Simulation summary

Crystal	Space group	Method	Remark	Formation energy [eV per atom]	lab value
orthorhombic SrAlPt2Ga4	#38	r2SCAN	-	-0.5	-
orthorhombic Nb2CN	#59	MS0	doubtful: it includes the strain energy of another functional's geometry	-0.8	-
orthorhombic InAg2Bi	#59	SevenNet-0 (machine-learned potential)	doubtful: it relaxed to a cell whose proportions differ from the given one's by over 8%	0.0	-
orthorhombic Zr4AuCu	#65	HSE06	-	-0.3	-
rhombohedral HgCdSSe	#160	HSE06	-	-0.5	-
HfZrTi2Si2	Cm	PBEsol	-	-0.7	-
hexagonal AlB2	#191	HSE06	doubtful: it includes the strain energy of another functional's geometry	-0.1	formation enthalpy = -66.94 kJ/mol (298 K)
rhombohedral MgCN2	#166	PET-MAD-S 1.6 (machine-learned potential)	-	-0.8	formation enthalpy = -60.3 kcal/mol, or -0.654 eV/atom (298 K)
tetragonal In2AlNAs2	#119	r2SCAN+rVV10	-	-0.2	-
rhombohedral CdAl4P4S	#160	PBEsol	-	-0.6	-
tetragonal NaAcPb2Se4	#139	r2SCAN	-	-1.4	-
orthorhombic Ag8CuNi	#65	MACE-MPA-0 (machine-learned potential)	-	0.1	-
hexagonal YZr3	#187	HSE06	-	0.1	-
hexagonal PbHOBr	#186	HSE06	-	-1.1	-
Na2IrNi	R3m	r2SCAN+D3(BJ)	-	0.4	-
trigonal ZrSnS3Se	#156	r2SCAN+rVV10	-	-1.2	-